1. the aqueous cleavage of the Si-N bond of Si(NH2)3-N(CH3)SiH3 (a cluster model of SiCN) by HF, 3 further explicit waters, etchant at 1 mol/L, associative path: PBE0-D3(BJ)/SMD//B3LYP-D4 (remark: this method missed its lab check; the change with temperature is unreliable; probably overstates the barrier, as another protonated group would leave first; ωB97M-V's Si-N barriers are far below those from measured etch rates) common logarithm of the transition-state theory (TST) rate per bond per second in 1 molar etchant at 80 °C 6.4
2. aqueous cleavage of the Sn-O bond of Sn(OH)3-OZn(OH)(H2O)2 (a cluster model of an oxide of In, Ga, Zn or Sn, such as IGZO or ITO) by HF, 3 further explicit waters, etchant at 1 mol/L, a path on which the metal first binds the new group: ωB97M-V/C-PCM//B3LYP-D4 (remark: this method missed its lab check; the change with temperature is unreliable; the metal has fewer neighbors than in many solids, so may react far more easily than its film; the metal may hold too few waters; ωB97M-V's barriers on metals are below measured ones; forms with a further bridge, which can be much lower, were left out) common logarithm of the transition-state theory (TST) rate per bond per second in 1 molar etchant at 80 °C 2.3
3. the aqueous cleavage of the Si-O bond of SiF3-OGe(OH)3 (a cluster model of SiGe's oxide) by HF, 3 further explicit waters, etchant at 1 mol/L, associative path: PBE0-D3(BJ)/SMD//B3LYP-D4 (remark: this method missed its lab check; the change with temperature is unreliable) common logarithm of the transition-state theory (TST) rate per bond per second in 1 molar etchant at 80 °C 6.5
4. wet chemical oxidation of the Ge-Si bond in SiGe (cluster model Ge(SiH3)F2-SiH3) by aqueous H2O2, 3 further explicit waters, etchant at 1 mol/L, multistep oxidation: PBE0-D3(BJ)/SMD//B3LYP-D4 (remark: this method missed its lab check; the change with temperature is unreliable; ωB97M-V's barriers for Ge and SiGe are far above those from measured etch rates) common logarithm of the transition-state theory (TST) rate per bond per second in 1 molar etchant at 80 °C 0.8
5. the aqueous cleavage of the Si-Si bond of SiH(OH)-Si on an edge of a ten-atom cage cut from silicon and capped with H, as on a (100) face (a cluster model of silicon) by water, 3 further explicit waters, in pure water, direct path with no adduct: PBE0-D3(BJ)/SMD//B3LYP-D4 (remark: this method missed its lab check; the change with temperature is unreliable) per-bond log10 TST rate (rate in s⁻¹) in water alone at T = 80 °C 0.4, per-bond log10 TST rate (rate in s⁻¹) in water alone at T = 160 °C 1.1
6. the aqueous cleavage of the Si-Si bond of Si(SiH3)F2-SiH3 (a cluster model of silicon) by HF, 6 further explicit waters, etchant at 1 mol/L, associative path: LC-ωPBE-D3(BJ)/SMD//B3LYP-D4 (remark: this method missed its lab check; the change with temperature is unreliable; B3LYP-D4 and ωB97M-V disagree, so the saddle may be misplaced) common logarithm of the transition-state theory (TST) rate per bond per second in 1 molar etchant at 80 °C -3.1
7. hydrolysis of the Si–O bond in the SiO2 cluster model SiF3-OSi(OH)2F by H2O in aqueous solution, 3 further explicit waters, in pure water, associative path: LC-ωPBE-D3(BJ)/SMD//B3LYP-D4 (remark: this method missed its lab check; the change with temperature is unreliable) per-bond log10 TST rate (rate in s⁻¹) in water alone at T = 80 °C 7.9, per-bond log10 TST rate (rate in s⁻¹) in water alone at T = 160 °C 7.1
8. the aqueous oxidation of the Si-H bond of Si(OSiH3)(SiH3)2-H (a cluster model of silicon's native oxide) by HO2⁻, 3 further explicit waters, etchant at 1 mol/L, multistep oxidation: ωB97M-V/C-PCM//B3LYP-D4 (remark: this method missed its lab check; the change with temperature is unreliable; probably too high, as this functional overestimates saddles with a long O-O bond) common logarithm of the transition-state theory (TST) rate per bond per second in 1 molar etchant at 80 °C 3.9
9. wet chemical oxidation of the Ge-Si bond in SiGe (cluster model GeH2(OH)-SiH3) by aqueous H2O2, 3 further explicit waters, etchant at 1 mol/L, multistep oxidation: PBE0-D3(BJ)/SMD//B3LYP-D4 (remark: this method missed its lab check; the change with temperature is unreliable; ωB97M-V's barriers for Ge and SiGe are far above those from measured etch rates) common logarithm of the transition-state theory (TST) rate per bond per second in 1 molar etchant at 80 °C -1.6
10. the aqueous oxidation of the Ge-Si bond of GeHF2-SiH3 (a cluster model of SiGe) by H2O2, 3 further explicit waters, etchant at 1 mol/L, multistep oxidation: r²SCAN-D4/SMD//B3LYP-D4 (remark: this method missed its lab check; the change with temperature is unreliable; ωB97M-V's barriers for Ge and SiGe are far above those from measured etch rates) common logarithm of the transition-state theory (TST) rate per bond per second in 1 molar etchant at 80 °C 5.1
11. wet-etch step in which aqueous OH⁻ cleaves Si(OH)F2-H at the Si-H bond, 3 further explicit waters, etchant at 1 mol/L, associative path: r²SCAN-D4/SMD//B3LYP-D4 (remark: this method missed its lab check; the change with temperature is unreliable) common logarithm of the transition-state theory (TST) rate per bond per second in 1 molar etchant at 80 °C 4.3
12. oxidation of the Si-Si bond in the silicon cluster model Si(OH)3-SiH3 by aqueous H2O2/HCl, 3 further explicit waters, etchant at 1 mol/L, its parts already together, multistep oxidation: r²SCAN-D4/SMD//B3LYP-D4 (remark: this method missed its lab check; the change with temperature is unreliable) log10 k (Eyring, per bond, k in s⁻¹, 80 °C, 1 M preassociated etchant) 2.9
13. aqueous cleavage of the Si-Si bond of Si(SiH3)(CH3)(OH)-SiH3 (a cluster model of silicon with carbon) by water, 3 further explicit waters, in pure water, direct path with no adduct: PBE0-D3(BJ)/SMD//B3LYP-D4 (remark: this method missed its lab check; the change with temperature is unreliable) per-bond log10 TST rate (rate in s⁻¹) in water alone at T = 80 °C -4.2, per-bond log10 TST rate (rate in s⁻¹) in water alone at T = 160 °C -2.6
14. Ga–As bond scission in Ga(OH)2(H2O)-AsH2, a molecular model of GaAs, via acidic hydrolysis with H3O⁺ in water, 2 further explicit waters, etchant at 1 mol/L, hydrolysis: ωB97M-V/C-PCM//B3LYP-D4 (remark: this method missed its lab check; the change with temperature is unreliable; the metal has fewer neighbors than in many solids, so may react far more easily than its film; the metal may hold too few waters; ωB97M-V's barriers on metals are below measured ones) common logarithm of the transition-state theory (TST) rate per bond per second in 1 molar etchant at 80 °C -0.1, common logarithm of the transition-state theory (TST) rate per bond per second in 1 molar etchant at 160 °C 2.3
15. aqueous acid attack by H3O⁺ on cluster-modeled low-k organosilicate (SiF3-CH3) with hydrolytic Si-C bond rupture, 2 further explicit waters, etchant at 1 mol/L, associative path: r²SCAN-D4/SMD//B3LYP-D4 (remark: this method missed its lab check; the change with temperature is unreliable; probably too high, as the hydronium must stay beside the bond) common logarithm of the transition-state theory (TST) rate per bond per second in 1 molar etchant at 80 °C -13.4, common logarithm of the transition-state theory (TST) rate per bond per second in 1 molar etchant at 160 °C -10.1
16. cleavage of the Si–C bond in Si(OH)3-CH2SiH3 (model cluster for SiC or SiCO) by aqueous OH⁻, 2 further explicit waters, etchant at 1 mol/L, associative path: LC-ωPBE-D3(BJ)/SMD//B3LYP-D4 (remark: this method missed its lab check; the change with temperature is unreliable) common logarithm of the transition-state theory (TST) rate per bond per second in 1 molar etchant at 80 °C -3.4